DFT results

| formula | space group | method | result |
|---|---|---|---|
| ZrWRe2N6 | Amm2 | r2SCAN meta-GGA | theoretical density 10.55 g/cm³; energy relative to competing phases -123 meV/atom; E_coh per atom 6.47 eV per atom |
| hexagonal Zr3V2Sn3 | No. 193 | r2SCAN meta-GGA | theoretical density 7.44 g/cm³; energy relative to competing phases 32 meV/atom; E_coh per atom 4.98 eV per atom; density of states at the Fermi energy 0.36 per eV per atom |
| NbSi2P4 | R3m | optB86b-vdW | theoretical density 3.38 g/cm³; energy relative to competing phases 78 meV/atom; density of states at the Fermi energy 0.38 per eV per atom |
| hexagonal Mg4P6N12Te | No. 186 | r2SCAN meta-GGA | theoretical density 2.95 g/cm³; energy relative to competing phases 183 meV/atom; E_coh per atom 4.55 eV per atom |
| hexagonal FePd3 | No. 194 | r2SCAN meta-GGA | theoretical density 10.82 g/cm³; energy relative to competing phases 10 meV/atom; E_coh per atom 4.39 eV per atom; density of states at the Fermi energy 0.45 per eV per atom |
| CsAu9Ga16 | P4/mmm | r2SCAN+rVV10 | theoretical density 9.59 g/cm³; energy relative to competing phases 31 meV/atom; E_coh per atom 3.42 eV per atom; density of states at the Fermi energy 0.31 per eV per atom |
| Sc2Fe | P-1 | r2SCAN meta-GGA | theoretical density 4.07 g/cm³; energy relative to competing phases 108 meV/atom; E_coh per atom 4.21 eV per atom; density of states at the Fermi energy 0.64 per eV per atom |
| AgAlGeSe4 | I-4 | r2SCAN+rVV10 | theoretical density 5.00 g/cm³; energy relative to competing phases -8 meV/atom; E_coh per atom 3.66 eV per atom |
| orthorhombic MgRhBi | No. 46 | r2SCAN+rVV10 | theoretical density 9.32 g/cm³; energy relative to competing phases 42 meV/atom; E_coh per atom 3.72 eV per atom; density of states at the Fermi energy 0.42 per eV per atom |
| hexagonal Cr3TiN4 | No. 187 | r2SCAN meta-GGA | theoretical density 6.44 g/cm³; energy relative to competing phases 301 meV/atom; E_coh per atom 5.12 eV per atom; density of states at the Fermi energy 0.36 per eV per atom |
| orthorhombic LaRuRh2Si2 | No. 74 | DFT-LDA | theoretical density 8.79 g/cm³; energy relative to competing phases 14 meV/atom; density of states at the Fermi energy 0.35 per eV per atom |
| orthorhombic Sc5Si2S3 | No. 59 | r2SCAN meta-GGA | theoretical density 3.51 g/cm³; energy relative to competing phases 15 meV/atom; E_coh per atom 5.45 eV per atom; density of states at the Fermi energy 0.48 per eV per atom |